Computed values

With r2SCAN+U, we obtain for rubidium manganese fluoride in P6_3/mmc, #194 a modulus of elasticity in shear of 23.4 GPa and a modulus of elasticity in tension of 61.4 GPa. In the lab, RbMnF3 (Pm-3m) shows a shear modulus of 34.1 GPa.

With PBE, we obtain for the W-Ir-Zn compound W7Ir11Zn2 in Pmm2, #25 a modulus of elasticity in shear of 163 GPa and a modulus of elasticity in tension of 414 GPa.

With r2SCAN+U, we obtain for MnTiO4 (manganese titanium oxide) in Cmmm, #65 a modulus of elasticity in shear of 124 GPa and a modulus of elasticity in tension of 318 GPa.

Calculations on RbMgPO4 in R-3 with r2SCAN+rVV10 yield a modulus of elasticity in shear of 31 GPa and a modulus of elasticity in tension of 81 GPa.

With r2SCAN+rVV10, we obtain for RbPb2Ta3O10 in P4/mmm a modulus of elasticity in shear of 31 GPa and a modulus of elasticity in tension of 86 GPa.

With r2SCAN, we obtain for the Mg-Zr-Nb compound MgZr2Nb5 in P4/mmm, #123 a modulus of elasticity in shear of 16 GPa and a modulus of elasticity in tension of 44 GPa.

With r2SCAN, we obtain for the Li-Ni-Al compound LiNi2Al in Fm-3m, #225 a modulus of elasticity in shear of 62 GPa and a modulus of elasticity in tension of 161 GPa.

With r2SCAN, we obtain for Th7Rh3 in P63mc a modulus of elasticity in shear of 26 GPa and a modulus of elasticity in tension of 69 GPa.

With r2SCAN+rVV10, we obtain for NaNiAlO4 (sodium nickel aluminum oxide) in P2/m, #10 a modulus of elasticity in shear of 55 GPa and a modulus of elasticity in tension of 139 GPa.

Calculations on ErRh2Si in I41/amd (no spin) with PBE yield a modulus of elasticity in shear of 49 GPa and a modulus of elasticity in tension of 133 GPa.

With r2SCAN+rVV10, we obtain for HgB2O3F2 in Cmc21 a modulus of elasticity in shear of 33 GPa and a modulus of elasticity in tension of 70 GPa.

Calculations on B7 K2 Mg1 P9 in P1, #1 with r2SCAN+rVV10 yield a modulus of elasticity in shear of 43 GPa and a modulus of elasticity in tension of 105 GPa.

With PBE, we obtain for ScBeSi2 in P4/nmm a modulus of elasticity in shear of 79 GPa and a modulus of elasticity in tension of 187 GPa.

Calculations on W2IrB2 (tungsten iridium boride) in Immm, #71 with r2SCAN yield a modulus of elasticity in shear of 176 GPa and a modulus of elasticity in tension of 454 GPa.

With r2SCAN, we obtain for MgTiTeO6 in P42nm a modulus of elasticity in shear of 102 GPa and a modulus of elasticity in tension of 258 GPa.

Calculations on LiCaN (lithium calcium nitride) in P4_2/mmc, #131 with r2SCAN yield a modulus of elasticity in shear of 41.4 GPa and a modulus of elasticity in tension of 104 GPa.